We ran r²SCAN on an In atom (bonded to 6 O; to 5 O without the defect; 3.69 Å from the defect) at an O vacancy with one H 3.2 Å away (charge -1; as H on metal; the missing O was bonded to 1 In, 1 Ga and 1 Zn; the metals nearest to the vacant site are In at 1.7 Å, In at 2.0 Å, In at 2.3 Å, Zn at 2.3 Å and Zn at 3.7 Å) in amorphous multicomponent oxide with In, Ga and Zn cations in a mole ratio of 5:1:6 (remark: not checked against measurements; a learned potential made the glass; the structure isn't a minimum in HSE06; metals trap two of the electrons, and in HSE06 such forms are almost never as stable as charge +1; without the cell's charged background, about 0.2 eV higher per unit of positive charge; with the core hole its sign may differ) and found that its In 1s binding energy shift in the initial-state approximation, relative to the In mean in the pristine film is -0.31 eV and its initial-state ΔBE(In 1s) vs. the same atom without the defect is -0.35 eV.